Calculated properties

Q: What does r²SCAN give for CaScGe2 (Amm2)?
A: The mean interband ε2 from 800 to 2500 nm is 17.

Q: What does r2SCAN+rVV10 give for orthorhombic Cs₄SeF₂ (Cmcm, #63)?
A: The distance to the next valence band is 0.00 eV.

Q: What does r2SCAN+rVV10 give for CsCe2Se5 (Cmcm)?
A: The electrons per atom (filled shells, Cs 5p) is 6.0, the band centre from the Fermi level (filled shells, Cs 5p) is -8.66 eV, the electrons per atom (filled shells, Ce 5d) is 2.0, the electrons per atom (filled shells, Ce 4f) is 1.1, the band centre from the Fermi level (filled shells, Ce 4f) is -0.76 eV and the electrons per atom (filled shells, Se 4p) is 4.5.

Q: What does r2SCAN + SOC give for monoclinic CsICl₆ (C2/c, #15)?
A: The valence spin splitting is 0.00 meV, the valence spin splitting coefficient α is 0.00 eV Å, the conduction spin splitting is 0.00 meV and the conduction spin splitting coefficient α is 0.00 eV Å.

Task: estimate the r2SCAN+rVV10 result for C20H8F6O6 (P-1).
Answer: electron effective mass 9.30 electron masses

Task: estimate the r²SCAN result for tetragonal Sr₂Cu₄AlSi₃ (P4̄m2, #115).
Answer: unscreened plasma energy of free electrons 5.46 eV, least unscreened plasma energy over polarisations 5.14 eV, lowest plasmon 14.14 eV, plasmonic quality −ε1/ε2 at 633 nm 0.36, sunlight absorbed by an opaque piece 39 % and daylight through a 10 nm film 39 %

Task: estimate the r2SCAN+rVV10 result for orthorhombic K₂GeBr₄ (Fdd2, #43).
Answer: mean Bader basin volume (K) 21.5 Å³, mean Bader basin volume (Ge) 20.2 Å³ and mean Bader basin volume (Br) 40.3 Å³

Task: estimate the r²SCAN result for tetragonal HfPd₁₄In (P4/mmm, #123).
Answer: mean interband ε2 from 800 to 2500 nm 46

Task: estimate the r²SCAN result for tetragonal V₅Ni₄P₄ (I4/m, #87).
Answer: interband ε2 (3 eV) 16 and interband ε2 (5 eV) 8.6

Q: What does r2SCAN+U shifted to the HSE06 gap give for monoclinic Li₄MgNi₃O₈ (P2/c, #13)?
A: The refractive index at 589 nm (nearly perpendicular to the bc plane) is 2.69, the refractive index at 589 nm (at 7° from c) is 2.93 and the refractive index at 589 nm (along b) is 3.01.

Task: estimate the r²SCAN result for Sr2Pt4SnSi3 (P-4m2).
Answer: reflectance (450 nm) 54 %, reflectance (550 nm) 62 %, reflectance (633 nm) 64 % and reflectance (650 nm) 64 %

Q: What does r²SCAN give for hexagonal SrLaIn (P6₃/mmc, #194)?
A: The states at the Fermi level is 0.12 per eV per atom.

Task: estimate the r2SCAN+rVV10 result for triclinic C₁₅H₁₄F₂N₂Si (P1̄, #2).
Answer: electrons per atom (filled shells, N 2p) 3.1, band centre from the valence band top (filled shells, N 2p) -4.53 eV, electrons per atom (filled shells, H 1s) 0.7, band centre from the valence band top (filled shells, H 1s) -5.41 eV, electrons per atom (filled shells, Si 3p) 1.2 and band centre from the valence band top (filled shells, Si 3p) -4.79 eV

Q: What does r²SCAN give for tetragonal V₄W₃Fe (P4/mmm, #123)?
A: The plasma frequency is 4.94 eV, the rms Fermi velocity is 5.27 ×10⁵ m/s, the resistivity times mean free path is 11.3 ×10⁻¹⁶ Ω m², the lowest plasma frequency is 3.42 eV, the highest plasma frequency is 5.55 eV and the resistivity times mean free path along best axis is 9.07 ×10⁻¹⁶ Ω m².

Q: What does r2SCAN+U give for rhombohedral RbTl₂PuI₆ (R3, #146)?
A: The formation energy is -1.24 eV per atom.

Q: What does r²SCAN give for cubic La₂AgZn (Fm3̄m, #225)?
A: The bulk modulus is 52 GPa.